Calculated properties

CNSc4 (P2/m), neutral C vacancy (V_C), 24-atom cell / PBEsol / average outward relaxation of the first-neighbor shell around the defect 0.066 Å / maximum displacement of a host atom from its unrelaxed position 0.078 Å
intermetallic Sr2Au3AgGa4 (P-4m2), neutral Au vacancy (V_Au) (5-fold site), 30-atom cell / r2SCAN / average outward relaxation of the first-neighbor shell around the defect -0.165 Å / maximum displacement of a host atom from its unrelaxed position 0.317 Å
HfMo2 (Fd-3m), neutral Hf vacancy, 24-atom cell / r2SCAN / average outward relaxation of the first-neighbor shell around the defect -0.006 Å / maximum displacement of a host atom from its unrelaxed position 0.008 Å
CN2Ti2V (I4mm), neutral N vacancy (Vac_N) (next to 5 Ti and 1 V), 30-atom cell / r2SCAN / average outward relaxation of the first-neighbor shell around the defect 0.081 Å / maximum displacement of a host atom from its unrelaxed position 0.113 Å
intermetallic Cu3Zn (C2/m), neutral Zn vacancy (V_Zn), 32-atom cell / r2SCAN / average outward relaxation of the first-neighbor shell around the defect -0.040 Å / maximum displacement of a host atom from its unrelaxed position 0.053 Å
YbRu2Si2 (I4/mmm), neutral Yb vacancy, 25-atom cell / r2SCAN / average outward relaxation of the first-neighbor shell around the defect -0.002 Å / maximum displacement of a host atom from its unrelaxed position 0.012 Å
Ta2MnSe4 (P-1), neutral Mn vacancy, 28-atom cell / PBEsol / average outward relaxation of the first-neighbor shell around the defect -0.022 Å / maximum displacement of a host atom from its unrelaxed position 0.102 Å
Ge3Rh6SiSr (P-6m2), neutral Rh vacancy (V_Rh) (5-fold site), 33-atom cell / r2SCAN / average outward relaxation of the first-neighbor shell around the defect -0.012 Å / maximum displacement of a host atom from its unrelaxed position 0.061 Å
intermetallic TiTa2Nb6 (C2/m), neutral Ti vacancy (V_Ti), 36-atom cell / r2SCAN / average outward relaxation of the first-neighbor shell around the defect -0.032 Å / maximum displacement of a host atom from its unrelaxed position 0.126 Å
ScBiO3 (R-3), neutral Bi-on-Sc antisite, 30-atom cell / r2SCAN / average outward relaxation of the first-neighbor shell around the defect 0.169 Å / maximum displacement of a host atom from its unrelaxed position 0.690 Å
F4O2Rb2Te (I4/m), neutral Rb vacancy (V_Rb), 36-atom cell / r2SCAN / average outward relaxation of the first-neighbor shell around the defect 0.132 Å / maximum displacement of a host atom from its unrelaxed position 0.202 Å
BePbZn6S8 (Cm), neutral Be-on-Zn antisite (site 1 of 6), 32-atom cell / r2SCAN / average outward relaxation of the first-neighbor shell around the defect -0.148 Å / maximum displacement of a host atom from its unrelaxed position 0.166 Å
intermetallic HfCrRuAl (F-43m), neutral Al vacancy (V_Al), 32-atom cell / r2SCAN / average outward relaxation of the first-neighbor shell around the defect 0.008 Å / maximum displacement of a host atom from its unrelaxed position 0.049 Å
PdSbSe (P2_13), neutral Sb vacancy (V_Sb), 24-atom cell / r2SCAN / average outward relaxation of the first-neighbor shell around the defect 0.038 Å / maximum displacement of a host atom from its unrelaxed position 0.071 Å
intermetallic MoRu2Ni (P4/mmm), neutral Mo antisite on the Ni site (Mo_Ni), 32-atom cell / r2SCAN / average outward relaxation of the first-neighbor shell around the defect 0.042 Å / maximum displacement of a host atom from its unrelaxed position 0.045 Å
InLaPo2 (Amm2), neutral In antisite on the La site (In_La), 24-atom cell / r2SCAN / average outward relaxation of the first-neighbor shell around the defect -0.009 Å / maximum displacement of a host atom from its unrelaxed position 0.157 Å
YNi4Cu8 (C2/m), neutral Ni-on-Cu antisite (14-fold site), 26-atom cell / r2SCAN / average outward relaxation of the first-neighbor shell around the defect -0.013 Å / maximum displacement of a host atom from its unrelaxed position 0.029 Å
NiGe2 (Fm-3m), neutral Ge vacancy, 24-atom cell / r2SCAN / average outward relaxation of the first-neighbor shell around the defect 0.052 Å / maximum displacement of a host atom from its unrelaxed position 0.098 Å
Mg5Ag4Zn (P4/mmm), neutral Mg vacancy (site 3 of 3), 40-atom cell / r2SCAN / average outward relaxation of the first-neighbor shell around the defect -0.170 Å / maximum displacement of a host atom from its unrelaxed position 0.495 Å
BS4SrY (P2_1/m), neutral S vacancy (V_S) (site 2 of 3), 28-atom cell / r2SCAN / average outward relaxation of the first-neighbor shell around the defect -0.095 Å / maximum displacement of a host atom from its unrelaxed position 0.246 Å
intermetallic Ru5Rh4Pt (Pm), neutral Ru vacancy (V_Ru) (site 3 of 5), 40-atom cell / r2SCAN / average outward relaxation of the first-neighbor shell around the defect -0.023 Å / maximum displacement of a host atom from its unrelaxed position 0.039 Å
Mo3S4Te4W (Cm), neutral W antisite on the Te site (W_Te) (site 1 of 4), 24-atom cell / r2SCAN+rVV10 / average outward relaxation of the first-neighbor shell around the defect -0.069 Å / maximum displacement of a host atom from its unrelaxed position 1.053 Å
La6ZrO12 (R-3), neutral O vacancy (next to 4 La), 38-atom cell / r2SCAN / average outward relaxation of the first-neighbor shell around the defect 0.173 Å / maximum displacement of a host atom from its unrelaxed position 0.248 Å
HfPt3Se5Te3 (P3m1), neutral Se vacancy (V_Se) (site 2 of 5), 36-atom cell / r2SCAN+D3(BJ) / average outward relaxation of the first-neighbor shell around the defect 0.010 Å / maximum displacement of a host atom from its unrelaxed position 0.137 Å
Sr2TiRuO6 (strontium titanium ruthenium oxide) (Fm-3m), neutral Sr vacancy (V_Sr), 40-atom cell / r2SCAN / average outward relaxation of the first-neighbor shell around the defect 0.067 Å / maximum displacement of a host atom from its unrelaxed position 0.087 Å
ordered HfAs0.5P0.5 (P6_3/mmc), neutral As antisite on the P site (As_P), 32-atom cell / r2SCAN / average outward relaxation of the first-neighbor shell around the defect 0.071 Å / maximum displacement of a host atom from its unrelaxed position 0.073 Å
intermetallic BaCa2LaNi (P4/mmm), neutral Ca antisite on the La site (Ca_La), 30-atom cell / r2SCAN / average outward relaxation of the first-neighbor shell around the defect 0.189 Å / maximum displacement of a host atom from its unrelaxed position 0.189 Å
Ag3TaSe2Te2 (Cmm2), neutral Ag vacancy (site 2 of 2), 32-atom cell / PBEsol / average outward relaxation of the first-neighbor shell around the defect -0.197 Å / maximum displacement of a host atom from its unrelaxed position 0.244 Å
intermetallic Ba2ZnAl7 (P-4m2), neutral Al vacancy (V_Al) (site 1 of 5), 40-atom cell / r2SCAN / average outward relaxation of the first-neighbor shell around the defect -0.091 Å / maximum displacement of a host atom from its unrelaxed position 0.126 Å
K2AuAgO4 (potassium gold silver oxide) (Amm2), neutral O vacancy (V_O) (site 1 of 2), 32-atom cell / HSE06 / average outward relaxation of the first-neighbor shell around the defect -0.031 Å / maximum displacement of a host atom from its unrelaxed position 0.172 Å
intermetallic Co7Al (Fm-3m), neutral Al antisite on the Co site (Al_Co) (next to 12 Co), 32-atom cell / r2SCAN / average outward relaxation of the first-neighbor shell around the defect 0.027 Å / maximum displacement of a host atom from its unrelaxed position 0.027 Å
PbCd2Te3 (Pmn21), neutral Te vacancy (next to 3 Cd and 1 Pb), 24-atom cell / PBEsol / average outward relaxation of the first-neighbor shell around the defect -0.468 Å / maximum displacement of a host atom from its unrelaxed position 1.155 Å